Q: What does BLYP give for MgAg2TeSe4 (Imma)?
A: The density of states N(E) averaged over approximately E_F ± 0.4 eV is 0.344 states/eV per atom.

Q: What does HSE06 give for NbMnAu2 (P4/mmm)?
A: The density of states N(E) averaged over approximately E_F ± 0.4 eV is 0.459 states/eV per atom and the maximum atom-resolved spin moment is 4.435 Bohr magnetons.